Calculated properties

At the PBEsol+DMFT level, S substituting for C in V2AlC MAX phase (P63/mmc) (1 in 8) shows a largest long-lived d-shell local moment in the paramagnetic state of 0.185 μ_B and a maximum instantaneous local moment of a d shell of 1.833 μ_B.